{"compound": "AlN (aluminum nitride)", "system": "carbon incorporated on the nitrogen sublattice paired with magnesium incorporated on the aluminum sublattice (C_N–Mg_Al), charge +1, spin 1/2, about C1 symmetry, nucleus: Al with 3 N at 1.85 to 1.90 Å and 1 C at 2.25 Å, 2.25 Å from the atom with the most spin", "method": "r²SCAN on HSE06 geometries", "remark": "this charge is never the stable one; the isotropic part lacks core polarization", "²⁷Al isotropic hyperfine coupling constant [MHz]": 27.6, "axial part b of the aluminum-27 hyperfine interaction (A∥ = A_iso + 2b) [MHz]": 6.28}